Simulation summary

formula  space group  functional  result
K2YCrSe4  P2/m  r2SCAN+rVV10  K 3p orbital occupancy per atom 6.0; K 3p-band center vs. VBM (occupied states) -13.69 eV; Y 4d orbital occupancy per atom 1.8; Cr 3d orbital occupancy per atom 4.6; Cr 3d-band center vs. VBM (occupied states) -1.93 eV; Se 4p orbital occupancy per atom 4.9
Ba2Pd4Ge3As  P-4m2, tetragonal  r²SCAN  Ge 4p orbital occupancy per atom 3.0; occupied Ge 4p band center relative to the Fermi level -2.84 eV; As 4s orbital occupancy per atom 1.7; occupied As 4s band center relative to the Fermi level -10.94 eV; As 4p orbital occupancy per atom 3.8; occupied As 4p band center relative to the Fermi level -3.17 eV
ZnGaAl6  P4/mmm, tetragonal  r²SCAN  Al 3p orbital occupancy per atom 2.1; occupied Al 3p band center relative to the Fermi level -4.64 eV
C10H10Cl2N2O  P-1  r2SCAN+rVV10  C 2p orbital occupancy per atom 2.7; C 2p-band center vs. VBM (occupied states) -4.80 eV; H 1s orbital occupancy per atom 0.6; H 1s-band center vs. VBM (occupied states) -5.12 eV; O 2p orbital occupancy per atom 4.6; O 2p-band center vs. VBM (occupied states) -3.18 eV
Cu4Au3Al4  I4/mmm, tetragonal  r²SCAN  Cu 3d orbital occupancy per atom 9.7; occupied Cu 3d band center relative to the Fermi level -3.62 eV; Au 5d orbital occupancy per atom 9.6; occupied Au 5d band center relative to the Fermi level -5.99 eV; Al 3p orbital occupancy per atom 2.5; occupied Al 3p band center relative to the Fermi level -4.66 eV
Rh5Zn4Sn  P4/mmm, tetragonal  r²SCAN  Sn 5p orbital occupancy per atom 2.6; occupied Sn 5p band center relative to the Fermi level -4.94 eV
CaAu2Zn2  I4/mmm, tetragonal  r²SCAN  Au 5d orbital occupancy per atom 9.8; occupied Au 5d band center relative to the Fermi level -4.79 eV; Zn 3d orbital occupancy per atom 10; occupied Zn 3d band center relative to the Fermi level -7.58 eV
beta-NaGaO2  -  r²SCAN  Ga 4s orbital occupancy per atom 0.5; Ga 4s-band center vs. VBM (occupied states) -4.78 eV; Ga 4p orbital occupancy per atom 0.9; Ga 4p-band center vs. VBM (occupied states) -2.62 eV; O 2p orbital occupancy per atom 5.1; O 2p-band center vs. VBM (occupied states) -1.37 eV
Ca2AuZn2As3  P63/mmc, hexagonal  r²SCAN  As 4p orbital occupancy per atom 4.7; occupied As 4p band center relative to the Fermi level -3.55 eV
Sc5Co2Ir  I4/mcm, tetragonal  r²SCAN  Sc 3d orbital occupancy per atom 1.8; occupied Sc 3d band center relative to the Fermi level -1.88 eV; Co 3d orbital occupancy per atom 8.0; occupied Co 3d band center relative to the Fermi level -1.89 eV; Ir 5d orbital occupancy per atom 8.2; occupied Ir 5d band center relative to the Fermi level -2.89 eV
C3H4N4O  P21/c, monoclinic  r2SCAN+rVV10  C 2p orbital occupancy per atom 2.3; C 2p-band center vs. VBM (occupied states) -5.21 eV; H 1s orbital occupancy per atom 0.6; H 1s-band center vs. VBM (occupied states) -6.99 eV; O 2p orbital occupancy per atom 4.7; O 2p-band center vs. VBM (occupied states) -2.37 eV
C14H11Cl2NO  P-1, triclinic  r2SCAN+rVV10  N 2p orbital occupancy per atom 3.7; N 2p-band center vs. VBM (occupied states) -5.61 eV; Cl 3p orbital occupancy per atom 5.1; Cl 3p-band center vs. VBM (occupied states) -3.98 eV